Calculated properties

* PtGeS (P213): r2SCAN+rVV10 theoretical density 9.79 g/cm3, signed distance to the hull of all other phases (positive above) 18 meV per atom, E_coh 5.09 eV/atom